Rb2WO4 (dirubidium tungstate) in Fd-3m | DFT-PBEsol | hole mass (harmonic mean over directions): 3.247 m_e